Calculated properties

Sc2Pd2In intermetallic (P4/mbm, #127)
functional: r²SCAN
average volume per atom: 19.0 Å^3/atom

Sm2SeCl4 (C2/c, #15)
functional: r2SCAN+rVV10
average volume per atom: 25.0 Å^3/atom

Sc4CBi2N (P-3m1)
functional: r²SCAN
average volume per atom: 18.3 Å^3/atom

Li5CoN2Br (P4/mmm)
functional: r²SCAN
average volume per atom: 14.1 Å^3/atom

Ag5Zn2Al4 (C2/m)
functional: r²SCAN
average volume per atom: 16.5 Å^3/atom

Mn2Co4GaSn (R-3m)
functional: r²SCAN
average volume per atom: 12.3 Å^3/atom

FrNd(SO4)2 (P-3)
functional: r²SCAN
average volume per atom: 19.3 Å^3/atom

Ni5Ir intermetallic (Amm2, #38)
functional: r²SCAN
average volume per atom: 11.3 Å^3/atom